Computed values

acetic acid adsorbed on TiN(111), with a full layer of O in the places of the next N, coverage 1.08 × 10¹⁴ cm⁻², molecular state; r²SCAN+rVV10 (remark: an idealized termination; at best metastable, as a reacted form is lower in r2SCAN+rVV10; a bond of the surface opens); net atoms-in-molecules (Bader) charge on the adsorbate: 0.09 e; work function change upon adsorption: -2.38 eV
a 6-atom In cluster on W(110), unreacted with the surface; RPBE (remark: the same calculation in r2SCAN+rVV10 missed its lab check; a larger cell may hold a lower, longer shape); energy of the heaped or upright form less the flat-lying form: 0.76 eV
polar Pca2₁ phase of Hf0.5Zr0.5O2 with 6.25 cat.% Al and compensating vacancies on 1.56% of O sites, one Hf15Zr15Al2O63 quasi-random supercell as a single-domain (111) film, equibiaxial strain of 0%, Voigt axes set with 1 on the long axis and 3 on the polarization vector counted from the fluorite structure; r²SCAN+rVV10 (remark: not checked against measurements); stress-form piezoelectric constant (e33): -1.45 C/m²; stress-form piezoelectric constant (e31): -1.76 C/m²; stress-form piezoelectric constant (e32): -1.70 C/m²; stress-form piezoelectric constant (e15): -0.29 C/m²; stress-form piezoelectric constant (e24): 0.92 C/m²
amorphous In-Ga-Zn oxide (In:Ga:Zn = 1:3:6), Ga atom (neighbours O at 1.89, 1.90, 1.92 and 1.92 Å; nearest metal Zn at 2.88 Å; 1.65 Å from the defect) at an O vacancy (charge +1; the missing O was bonded to 1 In, 2 Ga and 1 Zn; nearest metals Ga at 1.7 Å, Zn at 1.9 Å, In at 2.5 Å, Ga at 2.7 Å and Ga at 3.0 Å); DFT-r2SCAN (remark: not checked against measurements; a learned potential made the glass; it may ionize in a larger cell; this method's Ga and In couplings were 30 to 70% too small in two measured radicals; the isotropic part lacks core polarization; this form is never the stable one in HSE06); isotropic ⁶⁹Ga hyperfine interaction A_iso: 449 MHz; gallium-69 principal hyperfine value of least magnitude: 434 MHz; intermediate-magnitude ⁶⁹Ga A-tensor principal component: 436 MHz; gallium-69 principal hyperfine parameter A of largest magnitude: 478 MHz
single-layer WSe2 with an amorphous Al2O3 overlayer, O atom (bonded to 2 Al at 1.69 to 1.72 Å with an angle of 117°; 1.7 Å into the amorphous Al2O3 from the interface) in a stack; HSE06 ΔSCF on HSE06+D3(BJ) geometries (remark: atoms' shifts narrowly missed their lab check; one small model of the interface); O 1s BE shift (reference: mean peak position inside the amorphous Al2O3 film): -1.81 eV
cluster of 4 Ir atoms on freestanding single-layer MoS2 with one S vacancy per 16 top-layer S sites, lowest-lying isomer found, unreacted with the support; r²SCAN+rVV10 (remark: this method missed its lab check; each separated part has a vacancy of its own); average adatom–adatom binding energy per atom of the cluster, isolated-adatom reference (positive = attractive): 0.02 eV; E_detach (one atom to an isolated adatom): 0.44 eV; E_2 + E_2 − E_N (adsorbed clusters, N the total number of atoms): 1.73 eV
reaction Ru(C6H6)* + O* → Ru(cyclo[CCHCHCHCHCH])* + OH* on Ru(0001); RPBE//rev-vdW-DF2 (remark: this method puts whole depositions too far uphill); ΔE_rxn (species adsorbed separately): 1.26 eV
gas-phase reaction Al(dmap)I2 → AlI2 + dmap, dmap: 1-dimethylamino-2-propoxide; ωB97M-V//PBE0-D3(BJ) (remark: not checked against measurements); molar reaction enthalpy at 298 K: 586.8 kJ/mol
EtCOOH adsorbed on Si(100)-(2×1), with one OH and one H on each dimer, and every OH on the same side of the row, coverage 0.85 per nm², reacted: 1 of its O on 1 Si, 1 of its C on 1 Si, inserted into a surface bond, and in the surface 1 Si-Si bond opened; HSE06-D3//r²SCAN+rVV10 (remark: not checked against measurements; other products may be lower); adsorption energy with surface reaction, referenced to the gas-phase molecule (exothermic negative): -0.86 eV
isolated neutral Mg–Ag diatomic system, lowest electronic state found, classical scattering, repulsive part of the potential, vs. center-of-mass energy; scalar-relativistic r²SCAN (remark: not checked against measurements); σ_m at 100 eV: 3.63 Å²; σ_m at 300 eV: 2.17 Å²; σ_m at 1000 eV: 1.07 Å²; σ_m at 3000 eV: 0.510 Å²
zinc-blende SiGe, interstitial C (C_{i}), an ordered alloy, charge -1, spin 1/2, about Cs symmetry, nucleus: Si with 1 C at 1.78 Å and 3 Ge at 2.37 to 2.49 Å, 3.07 Å from the atom with the most spin; PBEsol on HSE06 geometries; spin density integrated over the atom's Voronoi cell: 0.017 electrons
monoclinic HfO2(001) after amination, with 3.8 bridging NH2 and 3.8 bridging OH per nm², etch step *Hf + *OH + HF(g) → *Hf-F + H2O(g) (HF turning OH into H2O), 1.06 nm² surface cell; RPBE//r²SCAN+rVV10 (remark: not checked against measurements; the surface is metastable, as it has a lower form); adsorption energy before reaction (negative if bound): -0.07 eV
a-In2O3 with interstitial H, +1 charge state, OH with O bonded to In×2 (2.19/2.23 Å), d(H···O) = 1.86 Å to the next O; DFT-r2SCAN (remark: a learned potential made the glass; this method's wavenumbers just missed their lab check); harmonic vibrational frequency of the O-H stretch: 3323 cm^-1; r(O–H): 0.986 Å; Bader charge of the hydrogen atom: 0.61 e
monoclinic HfZrO4 (Pc, #7), complex formed by W on the Hf site and interstitial O (W_{Hf}–O_{i}), chemically ordered alloy, most stable configuration at every charge state; DFT-HSE06 (remark: the supercell may bias an open shell's anisotropy; not checked against measurements); formation energy relative to the unstrained crystal at -1.5% hydrostatic volume strain, charge -1, Fermi energy at the valence band edge: 96 meV; formation energy relative to the unstrained crystal at +1.5% hydrostatic volume strain, charge -1, Fermi energy at the valence band edge: -89 meV; change in defect formation energy at -2% biaxial strain in the (001) plane for charge state -1, with the Fermi level at the VBM: 18 meV; change in defect formation energy at +2% biaxial strain in the (001) plane for charge state -1, with the Fermi level at the VBM: -121 meV; change in defect formation energy at -1% strain under uniaxial stress along [100], charge state -1, Fermi level at the VBM: 19 meV; change in defect formation energy at +1% strain under uniaxial stress along [100], charge state -1, Fermi level at the VBM: -30 meV
a-Ga2O3 with interstitial O, at a site where it relaxes in charge state 0 to a peroxide ion, with O–Ga bonds of 1.88 and 2.08 Å on one O and 1.88 and 2.01 Å on the other; DFT-HSE06 (remark: a learned potential made the glass; not checked against measurements, and a related check on crystals missed; a single hole may be bound too weakly; one site in one model; a lower form of another sort isn't counted); U_eff: -0.88 eV
reaction N2H4* → 2 NH2* on Mo/N-terminated β-Mo2N(001); optB88-vdW//rev-vdW-DF2 (remark: not checked against measurements); ΔE_rxn (species adsorbed separately): -2.28 eV
an O vacancy in amorphous Ga-Zn oxide (Ga:Zn = 5:1), mean over sites; DFT-r2SCAN (remark: a learned potential made the glass; probably too shallow; leaves out levels buried in the valence band, so may be too shallow); filled Kohn-Sham defect level relative to the conduction band minimum, charge 0: -1.65 eV
Al(iPr-amd)I adsorbed on Al-terminated θ-CuAl2(001), iPr-amd: N,N'-diisopropylacetamidinate; rev-vdW-DF2 (remark: this method missed its lab check); formation energy (reference states: Al(s), CH4(g), NH3(g), HI(g), H2(g)): 3.25 eV
Si4O5N2 on Si(001), O atom (bonded to 2 Si at 1.64 to 1.67 Å with an angle of 119°; 0.3 Å from the defect's centre; 1.3 Å into the amorphous Si4O5N2 from the interface) at an N vacancy (charge +1; 1.0 Å into the amorphous Si4O5N2 from the interface) in a stack; HSE06 ΔSCF (remark: atoms' shifts narrowly missed their lab check; one small model of the interface; atoms move off their sites); defect-induced shift in the O 1s binding energy of the same atom: 1.39 eV
silylation channel of the gas-phase Al(CH3)2Cl + SiHCl3 reaction leading to Al(SiCl3)(CH3)2 + HCl; ωB97X-D3(BJ); bond length r(Al–Cl) (reactant 1, reacting bond): 2.11 Å; Mayer bond order of the reacting Al-Cl bond in the first reactant: 1.14; first reactant's Hirshfeld charge on aluminum: 0.58 e; internuclear distance of the reacting H–Si bond in the second reactant: 1.47 Å; Mayer's bond order for the reacting hydrogen-silicon bond in the second-listed reactant: 0.94
zinc-blende GaP (F-43m, #216), interstitial O (O_{i}), charge state -2, free-carrier scattering neglected, defect concentration 1 × 10²⁰ cm⁻³; HSE06 (partly with r²SCAN force constants) + T-matrix and Boltzmann transport (remark: the same calculation in r2SCAN missed its lab check on dopants that give free carriers; the defect's scattering is probably a little low); average rate of phonon scattering by defects at 0.5 THz from bond-stiffness changes alone: 0.021 ns⁻¹; average rate of phonon scattering by defects at 1 THz from bond-stiffness changes alone: 0.37 ns⁻¹; average rate of phonon scattering by defects at 1.5 THz from bond-stiffness changes alone: 2.4 ns⁻¹; average rate of phonon scattering by defects at 2 THz from bond-stiffness changes alone: 14 ns⁻¹; average rate of phonon scattering by defects at 3 THz from bond-stiffness changes alone: 90 ns⁻¹
gas-phase dissociative electron attachment e⁻ + AlCl2(OEt) → AlCl(OEt)⁻ + Cl; ωB97M-V//ωB97X-D3(BJ) (remark: not checked against measurements); thermochemical threshold at 0 K: 3.04 eV
orthorhombic NiSi (Pnma, #62), freestanding 1.17 nm (010) film, 7-atomic-layer slab, ordered H adsorption on the top side at a coverage of 3.5 × 10¹⁴ atoms/cm², conduction along [100] at 300 K; DFT-r2SCAN (remark: not checked against measurements); ballistic conductance per unit width: 7.55 G₀/nm; specific ballistic conductance G_b/A: 0.501 ×10¹⁵ S/m²; conductance per unit cross section relative to bulk in the ballistic limit: 0.773; fraction of bulk conductivity at the same constant scattering time: 0.494; ballistic conductance ratio G/G_clean (same crystallographic direction): 0.838
F⁻ pathway for Si–O cleavage of the SiO_xN_y model cluster Si(NH2)(OH)2-OSiH3 in water, 3 extra explicit H2O, [etchant] = 1 M, associative pathway; ωB97M-V/SMD//B3LYP-D4 (remark: this method missed its lab check); overall free-energy barrier ΔG‡ (25 °C, largest climb from the reactants or any earlier minimum): 61.0 kJ/mol; log10 of the per-bond transition state theory rate in s⁻¹ at 25 °C in 1 M etchant: 2.1; base-10 logarithm of the second-order rate constant per bond in L/(mol·s) from the Eyring equation at 25 °C and infinite dilution: 2.1
m-ZrO2(-111) hydroxylated with 4.5 bridging OH nm⁻², reaction C6H6N* + H2 → aniline + H* at a full inhibitor layer of aniline (bound by aniline + OH* → C6H6N* + H2O; 2.3 per nm²), 1.33 nm² supercell; r²SCAN+rVV10; H–N separation at the saddle point for the bond that forms: 1.30 Å; H–Zr separation at the saddle point for the bond that forms: 2.26 Å; H-H separation in the transition state, bond broken in the reaction: 1.00 Å; lower bound on the saddle-point imaginary frequency: 888 cm^-1
an isolated pair of neutral Ga and Re atoms, lowest electronic state found, relative to the separate atoms; scalar-relativistic LDA (remark: not checked against measurements); interatomic potential energy U(r) at r = 0.8 Å: 453.9 eV; interatomic potential energy U(r) at r = 0.9 Å: 272.7 eV
wurtzite ZnO (P63mc, #186), C on the O site (C_{O}), charge -1, spin 1/2, about C1 symmetry, nucleus: O with 4 Zn at 1.96 to 2.04 Å, 3.19 Å from the atom with the most spin; PBEsol on HSE06 geometries; isotropic ¹⁷O hyperfine constant A_iso: -23.2 MHz; axial component of the ¹⁷O hyperfine tensor, (A∥ − A_iso)/2: -6.82 MHz; ¹⁷O quadrupole coupling constant: -0.21 MHz; spin density integrated over the atom's Voronoi cell: 0.044 electrons
conversion of Al(N(CH3)2)* + H* to Al* + HN(CH3)2* over RhAl(110) (Al/Rh-terminated); r²SCAN+rVV10//rev-vdW-DF2 (remark: the same calculation in rev-vdW-DF2 missed its lab check; the saddle is only one stage's, and another may be higher; DFT didn't follow the whole path); activation barrier from reactants adsorbed at infinite separation: 1.31 eV
gaseous PMe2(iPr), name: isopropyldimethylphosphine; ωB97M-V//ωB97X-D3(BJ); ionization energy without geometry relaxation: 8.35 eV
α-quartz SiO2(0001) with 9.7 geminal silanols per nm², surface O atom (bonded to H and Si, and to Al of the adsorbate; donating an H bond to O; 0.1 Å above the adsorbate-free surface's top heavy atom) beside intact adsorbed AlEt3, coverage 0.70 per nm²; r²SCAN on r²SCAN+rVV10 geometries; net Bader charge of the oxygen atom in the ground state: -1.56 e; Bader charge of O with the core hole (hole charge included): -0.95 e
a-InGaO (In:Ga = 3:1), Ga atom (bonded to 5 O; 3.42 Å from the defect) at interstitial H (charge -1; as H on metal; nearest metals Ga at 1.5 Å, In at 2.3 Å, In at 2.5 Å, In at 3.3 Å and Ga at 3.4 Å); HSE06 on r²SCAN geometries (remark: such values missed their lab check; a learned potential made the glass; usually not the lowest form at this charge; includes a lasting rearrangement of the glass); ⁷¹Ga quadrupolar coupling constant C_Q: 15.5 MHz
aqueous conversion of [Cd(C3H2O4)(H2O)6] (distorted capped trigonal prismatic, singlet, ligand bound by 1 carboxyl O) to [Cd(C3H2O4)(H2O)3] (trigonal bipyramidal, singlet, ligand bound by 2 carboxyl O), balanced by liquid water; ligand, in any protonation state: malonate; ωB97M-V/SMD//B3LYP-D4 with no outer waters (remark: not checked against measurements); standard Gibbs energy difference (products − reactants) at 25 °C: -15.4 kJ/mol